DFT results

## single-layer SnS with the SnS structure, at +2% biaxial strain, uniform polarization reversal at fixed lattice, s is the path length over all atoms
r2SCAN+rVV10 results
remark: not checked against measurements
metal off-centering along the armchair direction at s = 0.17 Å: 0.40 Å
metal off-centering along the armchair direction at s = 0.35 Å: 0.28 Å
metal off-centering along the armchair direction at s = 0.54 Å: 0.14 Å
metal off-centering along the armchair direction at s = 0.72 Å: 0.05 Å
metal off-centering along the armchair direction at s = 0.91 Å: 0.00 Å